Computed values

## monoclinic B<sub>6</sub>N<sub>3</sub>As<sub>2</sub>P (Cm)
PBEsol results
remark: doubtful: the cell and its end members may not have kept one structure
ΔH<sub>mix</sub> relative to B<sub>2</sub>NP (Cm) and B<sub>2</sub>NAs (Cm): -9.499 meV per atom

## B6N3AsP2 (Cm)
PBEsol results
remark: doubtful: the cell and its end members may not have kept one structure
ΔH<sub>mix</sub> relative to B<sub>2</sub>NP (Cm) and B<sub>2</sub>NAs (Cm): -9.164 meV per atom